Zn2O5S (20-1) in C2/m, 2 O termination above O, from the bulk band edges / hybrid DFT (HSE06) / E_vac − E_CBM 3.39 eV
thortveitite-type indium disilicate, Si_In / r2SCAN with HSE06 band edges (remark: further charges may be stable) / trap level Et − Ev (0/+1) 4.13 eV / trap depth Ec − Et (0/+1) 0.58 eV
Sr3P6O6N8 in P-3, C_N, Wyckoff position 2d (1/3, 2/3, 0.58) / r2SCAN with HSE06 band edges (remark: further charges may be stable) / unpaired-electron count n_unp at a net charge of 0 1 / unpaired-electron count n_unp at a net charge of -1 0.00
CdSbS2Cl in Pnma, F_S, 4c site (0.05, 0.25, 0.61) / hybrid DFT (HSE06) / trap level Et − Ev (-1/+1) 1.92 eV / trap depth Ec − Et (-1/+1) 0.49 eV
Hf5Ge3 in P63/mcm, dilute La solute / DFT (r2SCAN) (remark: it replaces Hf; with a chemical potential of -0.51 eV for the replaced atom) / E_sol relative to the pure solute element 0.52 eV
ferroelectric orthorhombic zirconia, Ta_Zr / r2SCAN with HSE06 band edges / trap level Et − Ev (0/+1) 4.64 eV / trap depth Ec − Et (0/+1) 0.85 eV / trap level Et − Ev (-1/0) 4.89 eV / trap depth Ec − Et (-1/0) 0.60 eV
Ga2BaH2 (0001) in P-3m1, a half layer of Ba termination above H / DFT (r2SCAN) / surface energy 0.78 J/m^2
NdCu2Ge2 in I4/mmm, neutral Nd vacancy, Nd-rich / DFT (r2SCAN) / defect formation enthalpy ΔHf 4.54 eV